Simulation summary

Hf3Zr2Rh3 (Immm)
functional: r²SCAN
hafnium 5d density of states at the Fermi energy per eV per hafnium atom: 0.53
zirconium 4d density of states at the Fermi energy per eV per zirconium atom: 0.72
rhodium 4d density of states at the Fermi energy per eV per rhodium atom: 0.29

Ba3Sn4P6 (P21/m)
functional: r2SCAN+rVV10
average volume per atom: 28.8 Å³/atom

Y₆As₃P₂S (C2/m)
functional: r²SCAN
hyperbolic bandwidth: 0.00 eV
⟨ε2^inter⟩ (800–2500 nm): 0.52

LaTiGe₃ (P6₃/mmc)
functional: r²SCAN
volume-normalized absorption cross section of a small nanosphere in water (400–700 nm): 10 μm²/μm³
volume-normalized absorption cross section of a small nanosphere in water (700–1350 nm): 4.5 μm²/μm³

Sr3Fe3N5 (P-1)
functional: r²SCAN
elastic stiffness C45: -0.2 GPa
elastic stiffness C46: -11.3 GPa
elastic stiffness C56: -9.2 GPa

Pd2Pt3Au (C2/m)
functional: r²SCAN
interband part of Im ε(ω) at a photon energy of 0.5 eV: 128
interband part of Im ε(ω) at a photon energy of 0.75 eV: 73
interband part of Im ε(ω) at a photon energy of 1 eV: 51
interband part of Im ε(ω) at a photon energy of 1.25 eV: 37
interband part of Im ε(ω) at a photon energy of 1.5 eV: 28
interband part of Im ε(ω) at a photon energy of 2 eV: 18

TiAu₂Zn (Fm-3m)
functional: r²SCAN
elastic stiffness C11: 159 GPa
elastic stiffness C12: 149 GPa
elastic stiffness C44: 69.4 GPa

CaMo₂O₄ (Cm)
functional: r2SCAN+U
average volume per atom: 12.7 Å³/atom